First-principles data

According to r2SCAN, rhombohedral In<sub>2</sub>SbAlAs<sub>4</sub> (space group R3m, rhombohedral) has a mean atomic volume of 28.0 Å³/atom. According to r2SCAN+D3(BJ), orthorhombic PH<sub>2</sub>F<sub>3</sub> (space group Cmcm, orthorhombic) (at a pressure of 1.5 GPa) (remark: doubtful: it relaxed to a cell whose proportions differ from the given one's by over 8%; without LO-TO splitting) has a maximum zone-center phonon frequency (no LO-TO splitting) of 2680 cm^-1. According to r2SCAN, cubic AlIn<sub>3</sub>N<sub>4</sub> (space group Pm-3m, cubic) has a ΔE<sub>f</sub> of -0.10 eV/atom. At the r2SCAN+rVV10 level, rhombohedral MgZrN<sub>2</sub> (space group R-3m, rhombohedral) (under biaxial strain of -3% in the (0001) plane, other dimensions fixed) shows an E(ε) − E(0) of 38.80 meV per atom and an average in-plane stress (σ<sub>xx</sub> + σ<sub>yy</sub>)/2 (tensile > 0) of -19.03 GPa.